DFT results

DD-RSH-CAM with spin-orbit coupling run on MgCdZn2Se4 (I-4) finished: calculated excess of the least direct gap over the band gap by DD-RSH-CAM = 0.00 eV
DD-RSH-CAM with spin-orbit coupling run on zinc blende beryllium polonide finished: calculated excess of the least direct gap over the band gap by DD-RSH-CAM = 0.32 eV
DD-RSH-CAM run on B2C6Ca (Amm2) finished: calculated excess of the least direct gap over the band gap by DD-RSH-CAM = 0.00 eV
DD-RSH-CAM run on lithium oxychloride (Pm-3m) finished: calculated excess of the least direct gap over the band gap by DD-RSH-CAM = 0.00 eV
DD-RSH-CAM with spin-orbit coupling run on As2K2Si (Ibam) finished: calculated excess of the least direct gap over the band gap by DD-RSH-CAM = 0.41 eV
DD-RSH-CAM run on tricalcium aluminate (I4/mmm) finished: calculated excess of the least direct gap over the band gap by DD-RSH-CAM = 0.32 eV
DD-RSH-CAM with spin-orbit coupling run on barium tetragermanate (P321) finished: calculated excess of the least direct gap over the band gap by DD-RSH-CAM = 0.00 eV
DD-RSH-CAM with spin-orbit coupling run on Cd2HgS3 (Cc) finished: calculated excess of the least direct gap over the band gap by DD-RSH-CAM = 0.00 eV
DD-RSH-CAM run on silicon monosulfide (Cmcm) finished: calculated excess of the least direct gap over the band gap by DD-RSH-CAM = 0.08 eV
DD-RSH-CAM with spin-orbit coupling run on InPF6 (R-3) finished: calculated excess of the least direct gap over the band gap by DD-RSH-CAM = 0.17 eV
DD-RSH-CAM with spin-orbit coupling run on ordered Ge0.5Si0.5O2 (I-4) finished: calculated excess of the least direct gap over the band gap by DD-RSH-CAM = 0.09 eV
DD-RSH-CAM with spin-orbit coupling run on Ga2SbSe4 (P4/nnc) finished: calculated excess of the least direct gap over the band gap by DD-RSH-CAM = 0.12 eV
DD-RSH-CAM with spin-orbit coupling run on Al2GeSe (I-42d) finished: calculated excess of the least direct gap over the band gap by DD-RSH-CAM = 0.12 eV
DD-RSH-CAM with spin-orbit coupling run on austinite calcium zinc arsenate hydroxide finished: calculated excess of the least direct gap over the band gap by DD-RSH-CAM = 0.00 eV
DD-RSH-CAM with spin-orbit coupling run on CsHS3 (P2_1) finished: calculated excess of the least direct gap over the band gap by DD-RSH-CAM = 0.28 eV
DD-RSH-CAM with spin-orbit coupling run on F6MgPt (Fm-3m) finished: calculated excess of the least direct gap over the band gap by DD-RSH-CAM = 0.00 eV
DD-RSH-CAM with spin-orbit coupling run on ordered Mg0.4Cd0.2Zn0.4Se (Imm2) finished: calculated excess of the least direct gap over the band gap by DD-RSH-CAM = 0.00 eV
DD-RSH-CAM with spin-orbit coupling run on Al4CdO7 (C2/c) finished: calculated excess of the least direct gap over the band gap by DD-RSH-CAM = 0.00 eV
DD-RSH-CAM with spin-orbit coupling run on B20 osmium monosilicide finished: calculated excess of the least direct gap over the band gap by DD-RSH-CAM = 0.07 eV
DD-RSH-CAM with spin-orbit coupling run on ordered Cd0.25Zn0.75S (P-43m) finished: calculated excess of the least direct gap over the band gap by DD-RSH-CAM = 0.00 eV
DD-RSH-CAM with spin-orbit coupling run on pseudobrookite Ga2O5Ti finished: calculated excess of the least direct gap over the band gap by DD-RSH-CAM = 0.07 eV
DD-RSH-CAM with spin-orbit coupling run on beta-germanium nitride (P6_3/m) finished: calculated excess of the least direct gap over the band gap by DD-RSH-CAM = 0.00 eV
DD-RSH-CAM with spin-orbit coupling run on alpha-zirconium sulfate finished: calculated excess of the least direct gap over the band gap by DD-RSH-CAM = 0.00 eV
DD-RSH-CAM with spin-orbit coupling run on AsKO6Te (P312) finished: calculated excess of the least direct gap over the band gap by DD-RSH-CAM = 0.13 eV
DD-RSH-CAM run on K2Ti2O5 (C2/m) finished: calculated excess of the least direct gap over the band gap by DD-RSH-CAM = 0.01 eV
DD-RSH-CAM run on MgO4Sc2 (Imma) finished: calculated excess of the least direct gap over the band gap by DD-RSH-CAM = 0.11 eV
DD-RSH-CAM with spin-orbit coupling run on LaS3Sb (P2_1/c) finished: calculated excess of the least direct gap over the band gap by DD-RSH-CAM = 0.25 eV
DD-RSH-CAM with spin-orbit coupling run on AlGa2N3 (Cmc2_1) finished: calculated excess of the least direct gap over the band gap by DD-RSH-CAM = 0.00 eV
DD-RSH-CAM with spin-orbit coupling run on Nb2O8TiZn (C2/c) finished: calculated excess of the least direct gap over the band gap by DD-RSH-CAM = 0.01 eV
DD-RSH-CAM with spin-orbit coupling run on MoO6Y2 (P2/c) finished: calculated excess of the least direct gap over the band gap by DD-RSH-CAM = 0.03 eV
DD-RSH-CAM with spin-orbit coupling run on AlGeP (P3m1) finished: calculated excess of the least direct gap over the band gap by DD-RSH-CAM = 0.58 eV
DD-RSH-CAM with spin-orbit coupling run on O7PbTi3 (P2_1/m) finished: calculated excess of the least direct gap over the band gap by DD-RSH-CAM = 0.36 eV